DFT results

RbBa2Ni5Ge5 (P4/nmm)
functional: r2SCAN+rVV10
average volume per atom: 23 Å3/atom

ScNb11N20 (No. 6)
functional: r²SCAN
average volume per atom: 13 Å3/atom

Er5Rh2Te2 (No. 64)
functional: r2SCAN+rVV10
theoretical density: 9.60 g/cc
formation energy ΔE_cp relative to the most competing phases: 5 meV/atom
D(E_F): 0.51 per eV per atom

MgV10Cu7(0 0 1) (No. 12)
functional: RPBE
remark: on (001), C next to Cu, O to Cu and Mg
activation barrier E_a for dissociating gaseous CO2 on the surface, calculated with the RPBE functional: 0.63 eV
dissociation barrier of adsorbed CO2 (RPBE): 0.88 eV
E_TS for CO2 dissociation in RPBE: 0.63 eV
RPBE dissociative adsorption energy of CO2 (adjacent fragments): 0.25 eV

Ba3Zn3(TeO6)(PO4)2 (P321)
functional: G0W0@r2SCAN
theoretical E_g^QP (G₀W₀): 5.96 eV

Ba35PdO36 (Amm2)
functional: r²SCAN
formation energy: -2.7 eV atom⁻¹

RbCdAs (No. 198)
functional: r²SCAN
theoretical density: 4.69 g/cc
cohesive energy E_c: 2.05 eV atom⁻¹

CdTi4(AsO4)6 (No. 148)
functional: DD-r2SCANH with spin-orbit coupling
theoretical band gap: 6.0 eV

delta′-LiAl3
functional: r²SCAN
net magnetization: 0.0 μ_B/atom

SmScSeS2(1 0 0) (No. 33)
functional: r²SCAN
surface formation energy: 0.8 J m-2

CaO (P63/mmc)
functional: r²SCAN
ion-clamped dielectric constant (r²SCAN): 3.56
measured: CaO (rock-salt, Fm-3m): electronic permittivity = 3.3

Cs2SnTe3 (No. 64)
functional: r2SCAN+rVV10
shear modulus: 7 GPa
E: 18 GPa